Simulation summary

| Formula | Space group | System | Theory | Result |
|---|---|---|---|---|
| Nowotny–Juza LiZnAs | - | -1% uniaxial strain along [110] | DFT-PBEsol | energy relative to the unstrained cell 0.743 meV/atom; uniaxial stress, positive in tension -1.113 GPa |
| MgZnSSe | R3m | -1.6% biaxial strain in the (10-10) plane | DFT-PBEsol | energy relative to the unstrained cell 3.869 meV/atom; mean in-plane stress, positive in tension -1.558 GPa |
| ZnTiF6 | Fm-3m | +3% biaxial strain in the (001) plane, other dimensions held | DFT-r2SCAN | energy relative to the unstrained cell 17.27 meV/atom; mean in-plane stress, positive in tension 5.661 GPa |
| NbP2 | C2/m | +2.4% uniaxial strain along [010] | DFT-HSE06 | energy relative to the unstrained cell 7.642 meV/atom; uniaxial stress, positive in tension 5.922 GPa |